Calculated properties

We ran MACE-MPA-0 (machine-learned potential) on TaZrNbO₆ (P3m1) and found that its VRH shear modulus G is 75.31 GPa, its modulus of elasticity (Hill average) is 206.3 GPa, its elastic modulus C11 is 372.0 GPa, its elastic modulus C12 is 194.9 GPa, its elastic modulus C13 is 233.7 GPa and its elastic modulus C33 is 312.3 GPa. When Si₅GeN₈ (Pm) (+3% biaxial strain in the (001) plane) is calculated with GGA-PBE, the orientationally averaged effective hole mass (harmonic average) is 1.067 mₑ, the strain energy is 25.13 meV per atom and the avg. in-plane stress (+ = tension) is 11.94 GPa.